{"formula": "ScRh3/AlGaN2 (0001) stack", "xc": "r2SCAN", "interfacial energy γ [J/m^2]": 0.92}
{"formula": "interstitial F at the TiC(111)/4H-SiC(000-1) interface", "case": "at a coverage of 3.05 × 10¹⁴ atoms cm⁻²", "xc": "HSE06", "remark": "a lone dopant may differ; an idealized interface; the same calculation in r2SCAN failed its lab check on Si and Ge", "relative energy of the interstitial in the interior of 4H-SiC (main interface site = 0) [eV]": 2.10, "E(interstitial at interface) − E(main interface site) [eV]": 0.00, "energy of the interstitial configuration in the interior of the TiC layer, measured from the primary interface site [eV]": 0.73}
{"formula": "Cl as an interstitial at the interface of C49-TiSi2(010) on Si(001)", "case": "1.69×10¹⁴ per cm²", "xc": "HSE06", "remark": "another sort of site lies lower; a lone dopant may differ; an idealized interface; the same calculation in r2SCAN failed its lab check", "barrier height for electrons (ΦB,n) [eV]": 0.75, "hole barrier height [eV]": 0.40}
{"formula": "amorphous Tm0.8Si0.2O1.37N0.15 on 4H-SiC", "xc": "r2SCAN", "remark": "a learned potential made the glass", "density of the insulating layer [g cm⁻³]": 7.822, "ε∞ of the gate dielectric": 3.619}
{"formula": "Rh2Si/InGaAs2 (001) stack", "xc": "r²SCAN with HSE06 band edges", "remark": "this method failed a lab check: a barrier's change between two contacts on one III–V crystal; this method failed a lab check: a barrier's change between two nitrides or other such compounds on Si or Ge", "Schottky barrier Φn [eV]": -0.02, "Schottky barrier Φp [eV]": 0.54}
{"formula": "cubic LaB6 (111)/antifluorite Rh2P (111) interface", "xc": "r²SCAN+rVV10", "work of separation per unit area [J/m^2]": 2.08, "shortest distance across the interface [Å]": 2.15, "ΔΦ (LaB6 relative to Rh2P) [eV]": -0.85}
{"formula": "CuAu (101)/Nb2O5 (110) (B-type pentoxide structure)", "xc": "r²SCAN+rVV10", "interfacial spacing d [Å]": 2.19}
{"formula": "RuSn on amorphous Al2O3", "xc": "r2SCAN", "remark": "a learned potential made the glass", "work function Φ of the detached electrode [eV]": 4.410, "unrelaxed W_sep [J/m^2]": 0.255}
{"formula": "C49 HfGe2 (010)/stannite-type Cu2CdGeTe4 (001) interface", "xc": "r²SCAN+rVV10", "shortest distance across the interface [Å]": 2.31, "interface dipole potential step ΔV [eV]": -0.89}
{"formula": "Cd(0001) on ZrSiO4(100) (zircon structure)", "xc": "r²SCAN+rVV10", "interfacial spacing d [Å]": 2.50}
{"formula": "K (110)/Si-terminated La2SiO5 (010) (X1 oxyorthosilicate structure)", "xc": "r²SCAN+rVV10", "remark": "this method failed a lab check: a work of adhesion's change between two substrates", "interface separation energy [J/m^2]": 0.53, "work of adhesion (limited to the metal's work of cohesion) [J/m^2]": 0.26, "contact angle [deg]": 0}
{"formula": "hexagonal MoSe2 (0001)/rhombohedral MgAl2Se4 (0001) interface", "xc": "r²SCAN+rVV10", "work of separation per unit area [J/m^2]": 0.24, "shortest distance across the interface [Å]": 3.67, "interface dipole potential step ΔV [eV]": 0.10}